DFT results

crystal; system; method; remark; log10 of the attempt frequency for reaction from the adsorbed state in s⁻¹ at 250 °C; lg(k/s⁻¹) for the reaction starting from the adsorbed state, 250 °C
clean (110) facet of W; "reaction HfCl4 → HfCl3* + Cl* at a full inhibitor layer of benzoic acid (bound by PhCOOH → C7H5O2* + ½ H2; 2.0 per nm²), less one molecule per cell,, lateral cell area 1.48 nm², under 10 Pa of gas"; transition-state theory on r2SCAN+rVV10; "not checked against measurements; with estimated vibrations"; 13.1; 8.5